compound; space group; system; theory; remark; result
cubic Ba2IrZnO6; Fm-3m, #225; (001) in-plane biaxial strain of -1%; r²SCAN; not the ground state; lowest zone-centre optic mode frequency (negative when imaginary) 109.9 cm⁻¹
tetragonal Y3Zn; P4/mmm, #123; -; PET-OMat-S (machine-learned potential); -; lowest zone-centre optic mode frequency (negative when imaginary) 91.70 cm⁻¹
trigonal CaScAg2Pb2; P-3m1, #164; same cell size and shape as CaScCu2Pb2; GGA-PBEsol; -; lowest zone-centre optic mode frequency (negative when imaginary) 62.50 cm⁻¹
Na3OI; Pm-3m; -; GGA-PBEsol; -; "lowest zone-centre optic mode frequency (negative when imaginary) 100.3 cm⁻¹; κ_l,avg (300 K) 2.107 W m⁻¹ K⁻¹; average lattice thermal conductivity of the isotopically pure crystal at 300 K 2.108 W m⁻¹ K⁻¹"
Ti5Ir; Cmmm; -; HSE; -; lowest zone-centre optic mode frequency (negative when imaginary) 88.69 cm⁻¹
NbCo; P2/m; -; GGA-PBEsol; -; lowest zone-centre optic mode frequency (negative when imaginary) 61.12 cm⁻¹
chalcopyrite CuGaTe2; I-42d; +1% uniaxial strain along [100]; HISS+SOC; -; lowest zone-centre optic mode frequency (negative when imaginary) 60.88 cm⁻¹
trigonal ordered Cs0.5Rb1.5KAs; P3m1, #156; ε_[0001] = -1%, uniaxial; SevenNet-0 (machine-learned potential); -; lowest zone-centre optic mode frequency (negative when imaginary) 37.01 cm⁻¹
AlLaPtAu; R3m; -; PET-MAD-S 1.6 (machine-learned potential); -; lowest zone-centre optic mode frequency (negative when imaginary) 91.31 cm⁻¹
trigonal HgAlTeBr; P3m1, #156; -; GGA-PBEsol; -; "lowest zone-centre optic mode frequency (negative when imaginary) 22.43 cm⁻¹; mean electronic dielectric constant ε_∞ 5.881; long-wavelength index of refraction (isotropic average) 2.425; refractive index difference n_e − n_o -0.115"
monoclinic Ca3CoC4; C2/m, #12; (100) in-plane biaxial strain of +0.5%; GGA-PBEsol; -; lowest zone-centre optic mode frequency (negative when imaginary) 77.23 cm⁻¹
cubic ScAuIn; F-43m, #216; -; LDA; -; lowest zone-centre optic mode frequency (negative when imaginary) 148.5 cm⁻¹
L12 CrPt3; -; +2.25% biaxial strain parallel to (110), zero out-of-plane strain; HSE; -; lowest zone-centre optic mode frequency (negative when imaginary) 107.4 cm⁻¹
rhombohedral Sr2BN2I; R-3m, #166; -; r²SCAN; -; "lowest zone-centre optic mode frequency (negative when imaginary) 50.20 cm⁻¹; κ_l,avg (300 K) 4.699 W m⁻¹ K⁻¹; κ_L perpendicular to c at 300 K 5.852 W m⁻¹ K⁻¹; κ_ph ∥ c at 300 K 2.392 W m⁻¹ K⁻¹; average lattice thermal conductivity of the isotopically pure crystal at 300 K 4.721 W m⁻¹ K⁻¹"
hexagonal Ba3Si5; P-62m, #189; -; HSE; -; lowest zone-centre optic mode frequency (negative when imaginary) 85.06 cm⁻¹
trigonal InGa5PSb5; P3m1, #156; -; GGA-PBEsol; -; "lowest zone-centre optic mode frequency (negative when imaginary) 26.10 cm⁻¹; κ_l,avg (300 K) 6.628 W m⁻¹ K⁻¹; κ_L perpendicular to c at 300 K 7.958 W m⁻¹ K⁻¹; average lattice thermal conductivity of the isotopically pure crystal at 300 K 6.702 W m⁻¹ K⁻¹"